{"compound": "hydroxylated monoclinic HfO2(-111), with 2.3 terminal OH and 2.3 bridging OH per nm²", "system": "surface Hf atom (bonded to 6 O, and to N of the adsorbate; 1.7 Å below the adsorbate-free surface's top heavy atom; one of 2 alike) beside the adsorbed product of the step O-Hf(NMe2)3* → O-Hf(NMe2)(NMeCH2)* + HNMe2 (earlier: Hf(NMe2)4 binds at O-H and loses NMe2 as HNMe2), coverage 0.76 per nm²", "method": "PBEsol ΔSCF on r²SCAN+rVV10 geometries", "remark": "its lab check passed, but had no case like this; the product may have lower forms; less sure for a transition metal in a compound", "core-level Hf 4f7/2 binding-energy shift (relative to the substrate's own line) [eV]": -0.17}